Simulation summary

r2SCAN meta-GGA run on Co2GeSc (Fm-3m) finished: net spin moment = 0.00 Bohr magnetons per atom